{"compound": "orthorhombic Pt₂ZrGe", "space_group": "#63", "method": "r²SCAN", "Fermi-level density of states g(EF) in the presence of SOC [per eV per atom]": 0.42}
{"compound": "orthorhombic NiCu₃Au₂", "space_group": "#65", "method": "r²SCAN", "Fermi-level density of states g(EF) in the presence of SOC [per eV per atom]": 0.33}
{"compound": "orthorhombic RbPtGe₂", "space_group": "#63", "method": "r²SCAN", "Fermi-level density of states g(EF) in the presence of SOC [per eV per atom]": 0.39}
{"compound": "tetragonal Ca₂NbPt₃Ge₄", "space_group": "#115", "method": "r²SCAN", "Fermi-level density of states g(EF) in the presence of SOC [per eV per atom]": 0.39}
{"compound": "orthorhombic TaNb₁₂Sb₃", "space_group": "#47", "method": "r²SCAN", "Fermi-level density of states g(EF) in the presence of SOC [per eV per atom]": 0.54}
{"compound": "tetragonal La₂Pd₄AuZn₃", "space_group": "#115", "method": "r²SCAN", "Fermi-level density of states g(EF) in the presence of SOC [per eV per atom]": 0.45}
{"compound": "orthorhombic Hf₂PdZnGe₂", "space_group": "#26", "method": "r²SCAN", "Fermi-level density of states g(EF) in the presence of SOC [per eV per atom]": 0.59}
{"compound": "La3Y4Te8", "space_group": "C2/m", "method": "r²SCAN+rVV10", "Fermi-level density of states g(EF) in the presence of SOC [per eV per atom]": 0.50}